Simulation summary

Sc₅MgZn₆ [Immm] | r2SCAN | 3d-projected electron count per Sc site in the occupied bands: 2.2 | EF-referenced center of mass of the occupied Sc 3d partial DOS: -1.58 eV | 3d-projected electron count per Zn site in the occupied bands: 9.9 | EF-referenced center of mass of the occupied Zn 3d partial DOS: -7.29 eV
ScPdSn [P6̄2m] | r2SCAN | 5p-projected electron count per Sn site in the occupied bands: 3.2 | EF-referenced center of mass of the occupied Sn 5p partial DOS: -2.80 eV
Pb₄AtBr₇ [P3m1] | r²SCAN+rVV10 | minimum Pb–Br interatomic distance: 3.04 Å | minimum Pb–At interatomic distance: 3.29 Å
HfTiGaC [P3̄m1] | r2SCAN (remark: metallic, and in good metals electrons carry most of the heat) | electronic thermal conductivity LσT at room temperature (Wiedemann–Franz): 40 W/m·K | B/G ratio: 1.32 | P-wave velocity VP: 5.90 km s⁻¹ | transverse sound velocity: 3.62 km s⁻¹ | mean sound velocity vm: 4.00 km s⁻¹ | θ_Debye: 483 K | minimum lattice thermal conductivity κ_min: 1.2 W/m·K
AgBi2GeTe4 [P2/m] | r²SCAN+rVV10 | Te 5p contribution to N(EF) in states per eV per Te atom: 0.16
CsRbAuAs [Ama2] | HSE06 | calculated electronic band gap: 1.60 eV
CsErTa₆Cl₁₈ [P3̄1c] | HSE06 (remark: 4f levels left out) | calculated direct band gap: 1.80 eV | calculated band gap including spin-orbit coupling: 1.68 eV | calculated lowest direct bandgap including spin-orbit interaction: 1.68 eV
NaCr₅S₈ [Cm] | HSE06 | calculated electronic band gap: 1.93 eV
LaAu₃Al₂ [Cmmm] | r2SCAN | L* value: 80 | CIELAB red-green coordinate a*: -7 | colour coordinate b*: 8 | C* value in CIELAB color space: 11
BaCu₄SnP₂ [P4/mmm] | r2SCAN | absolute value of eQV_zz/h at the copper nucleus: 26.7 MHz | Cu NQR frequency ν_NQR (highest line): 13.3 MHz | EFG tensor eigenvalue Vzz for Sn: -4.25 ×10²¹ V/m² | EFG asymmetry parameter η at the Sn site: 0.00 | EFG tensor eigenvalue Vzz for P: 2.42 ×10²¹ V/m² | EFG asymmetry parameter η at the P site: 0.00
La5Y3Te8 [R-3m] | r²SCAN+rVV10 | density of states at the Fermi energy including spin-orbit interaction: 0.62 per eV per atom
TaVMo6 [P4/mmm] | r2SCAN | plasma energy: 6.91 eV | Fermi velocity vF (rms): 7.56 ×10⁵ m/s | product of resistivity and mean free path: 8.49 ×10⁻¹⁶ Ω m² | minimum plasma frequency: 6.82 eV | maximum Drude plasma frequency: 7.07 eV | figure of merit ρλ along the optimal transport axis: 8.18 ×10⁻¹⁶ Ω m²
C₅H₁₂CuIN₂S [P1̄] | r²SCAN+rVV10 | mean N Bader volume: 13.4 Å^3 | mean H Bader volume: 6.2 Å^3 | mean Cu Bader volume: 14.4 Å^3 | mean C Bader volume: 9.4 Å^3 | mean S Bader volume: 26.4 Å^3 | mean I Bader volume: 49.1 Å^3
Y₂MnIr₄Si₃ [P4̄m2] | r2SCAN | magnitude of the spin contribution to the manganese magnetic moment in the presence of SOC: 3.34 μ_B
PuB₄ [P4/mbm] | r2SCAN | volume-normalised absorption cross-section of a small spherical particle in water over 400–700 nm: 16 μm²/μm³ | volume-normalised absorption cross-section of a small spherical particle in water over 700–1350 nm: 4.5 μm²/μm³
La₂RhPd [C2/m] | r2SCAN | L* value: 78 | CIELAB red-green coordinate a*: -3 | colour coordinate b*: 3 | C* value in CIELAB color space: 4
Bi2Cu2InO4S2 [I4/mmm] | r²SCAN+rVV10 | real permittivity ε′ at 633 nm: 7.0 | imaginary dielectric function ε2(633 nm): 1.2
ZrTiSnC [P-3m1] | r2SCAN | absolute value of eQV_zz/h at the titanium nucleus: 10.9 MHz | Ti NQR frequency ν_NQR (highest line): 2.33 MHz | EFG tensor eigenvalue Vzz for Sn: -30.8 ×10²¹ V/m² | EFG asymmetry parameter η at the Sn site: 0.00
Zr3RhPt2Zn2Al [Amm2] | r2SCAN | real permittivity ε′ at 633 nm: 8.8 | imaginary dielectric function ε2(633 nm): 25
V₅MnSi₂ [P4̄m2] | r2SCAN | slope of ln(magnetic moment) vs. ln(volume): 9.55 | modulus of hydrostatic compression: 175 GPa
TmPdZn [Pnma] | r2SCAN | bare intraband plasma frequency ħω_p: 4.31 eV | smallest eigenvalue of the unscreened plasma frequency tensor: 3.15 eV | lowest-energy plasmon: 13.22 eV | −ε′/ε″ (633 nm): 0.42 | solar absorptance αs (opaque): 38 % | visible light transmission (VLT) through a 10 nm film: 30 %
Zr₅BiAs₂ [I4/mcm] | r2SCAN | bare intraband plasma frequency ħω_p: 2.12 eV | smallest eigenvalue of the unscreened plasma frequency tensor: 1.96 eV | lowest-energy plasmon: 17.75 eV | −ε′/ε″ (633 nm): 0.04 | solar absorptance αs (opaque): 46 % | visible light transmission (VLT) through a 10 nm film: 31 %
Ni₅GaAs₂ [Immm] | r2SCAN | G-modulus: 64.5 GPa | Young's modulus: 172 GPa | Poisson ratio: 0.33 | theoretical density: 8.45 g cm⁻³ | modulus of hydrostatic compression: 170 GPa | universal anisotropic index: 0.19
TlInI₂ [Amm2] | r²SCAN+rVV10 | volume per atom: 37.3 Å³/atom